First-principles data

orthorhombic NdPtAl (Pnma) | DFT (r2SCAN) | exothermicity of the reaction with Mg(s) 0.13 eV per Mg atom | first-step mass gain due to Mg uptake 3.3 %
rhombohedral Sc2NbWC3H (R3m) | DFT (r2SCAN) (remark: the crystal is unstable) | exothermicity of the reaction with Mg(s) 0.01 eV per Mg atom